Simulation summary

Within r²SCAN, a-Ga-Sn-Zn-O with an Ga:Sn:Zn atomic ratio of 1:2:4 (remark: a learned potential made the glass; not checked against measurements) is found to have a share of linked metal-oxygen polyhedra that share a corner of 80 %, a share of linked metal-oxygen polyhedra that share an edge of 19 % and a share of linked metal-oxygen polyhedra that share a face of 0 %.